1. NbW3SSe7 [#6], neutral W vacancy defect (site 3 of 3), 24-atom host supercell, chemical potentials taken from the elemental phases: DFT-HSE06 (remark: doubtful: it includes the strain energy of another functional's geometry) defect formation enthalpy ΔH_f 5.1 eV
2. In2Al2N3P [#6]: DFT-HSE06 average DOS within approximately ±0.4 eV of the Fermi level 0.025 states/eV per atom
3. La2Ni3AlGe4 [P-4m2]: MVS average DOS within approximately ±0.4 eV of the Fermi level 0.391 states/eV per atom
4. triclinic bismuth tantalate, Sr atom occupying a Ta lattice site (site 1 of 2), on 1 of 4 sublattice sites: MS0 (remark: doubtful: it includes the strain energy of another functional's geometry) substitution energy 5.7 eV
5. Mg2Hf2Pt3 [R3m]: DFT-r2SCAN average DOS within approximately ±0.4 eV of the Fermi level 0.303 states/eV per atom
6. Rb2PdP2 [Cmcm]: DFT-PBEsol V/N 28 Å³ per atom
7. TaWC2(11-20) surface [#187], 5.9 Å thick film: r2SCAN+SOC average DOS within approximately ±0.2 eV of the Fermi level 0.570 states/eV per atom
8. Hf3VZn8 [#8], Al atom occupying a Zn lattice site (site 2 of 4), on 1 of 24 sublattice sites: DFT-HSE06 substitution energy -0.4 eV
9. Ga6Al4AsN3P6 [C2]: DFT-PBEsol E_f -0.5 eV per atom
10. La2Sc2Bi2P [I4/mmm], neutral P-on-Bi antisite, 35-atom cell: DFT-r2SCAN average displacement of first-nearest-neighbor atoms away from the defect site -0.118 angstrom, max. displacement of host atoms 0.322 angstrom
11. K2MnGeF6 [R-3], Ag substituting for Ge, 1 in 4: DFT-r2SCAN (remark: doubtful: the cell's symmetry or starting geometry may have kept it from a lower structure) substitution energy 0.6 eV
12. MgZnGe3O8 [#8]: DFT (LDA) (remark: doubtful: it includes the strain energy of another functional's geometry) E_f -2.2 eV per atom
13. Hf5Ru4Co(101) surface [#123], 9.4 Å thick film: DFT-r2SCAN work function φ 3.6 eV
14. MoIr2Rh4Ga [#123]: PET-MAD-S 1.6 (machine-learned potential) Debye temperature from elastic constants 411.6 K
15. silver(II) sulfate (AgSO4) [#2], Cl atom occupying a S lattice site, on 1 of 6 sublattice sites: DFT-r2SCAN average DOS within approximately ±0.4 eV of the Fermi level 0.319 states/eV per atom
16. W3Mo3Ni2 [P4mm]: DFT-r2SCAN cell length a 3.860 angstrom, c lattice constant 7.742 angstrom